Calculated properties

1. TaIr on 3C-SiC(110): r²SCAN with HSE06 band edges (remark: this method failed its lab check) n-type Schottky barrier height 0.76 eV, p-type Schottky barrier height 1.47 eV
2. F_i at the C49-TiSi2(010)/Si0.5Ge0.5(001) interface, 1.62×10¹⁴ per cm²: r²SCAN (remark: another sort of site lies lower; an idealized interface; this method failed its lab check) electron barrier height 0.36 eV, φB,p 0.23 eV
3. CaAu5/6H-SiC(000-1): r²SCAN with HSE06 band edges (remark: this method failed its lab check) n-type Schottky barrier height 0.60 eV, p-type Schottky barrier height 2.31 eV
4. In(110)/CaH2(100) Schottky contact: r²SCAN+rVV10 with HSE06 band edges (remark: this method failed a lab check: a barrier's change between two metals on one substrate) n-type Schottky barrier height 1.76 eV, p-type Schottky barrier height 2.37 eV